Hg5As2I4 (I-4), carriers: electrons / full matrix elements in PBEsol, on HSE06's bands / electron mobility calculated with full electron–phonon matrix elements 270 cm²/Vs
NaLiTe (P4/nmm), carriers: electrons / full matrix elements in PBEsol, on HSE06's bands / electron mobility calculated with full electron–phonon matrix elements 49 cm²/Vs
RbInTe2 (I4/mcm), carriers: electrons / full matrix elements in PBEsol, on HSE06's bands / electron mobility calculated with full electron–phonon matrix elements 140 cm²/Vs
beta-GaSe (P63/mmc), carriers: electrons / full matrix elements in PBEsol, on HSE06's bands / electron mobility calculated with full electron–phonon matrix elements 710 cm²/Vs
KLiTe (P4/nmm), carriers: electrons / full matrix elements in PBEsol, on HSE06's bands / electron mobility calculated with full electron–phonon matrix elements 110 cm²/Vs
CuAu-ordered CuGaS2 (P-4m2), carriers: electrons / full matrix elements in PBEsol, on HSE06's bands / electron mobility calculated with full electron–phonon matrix elements 880 cm²/Vs
Pb2TeI2 (P3m1), carriers: electrons / full matrix elements in PBEsol, on HSE06's bands / electron mobility calculated with full electron–phonon matrix elements 180 cm²/Vs
NaNbSe2 (P63/mmc), carriers: electrons / full matrix elements in PBEsol, on HSE06's bands / electron mobility calculated with full electron–phonon matrix elements 140 cm²/Vs